According to r2SCAN+D4, a neutral V_{N} center (site 5 of 5) in Ga4Al3N5P2 in Cm, no. 8 (28-atom cell, from the pure elements) (remark: doubtful: it includes the strain energy of another functional's geometry) has a defect formation energy of 3.7 eV.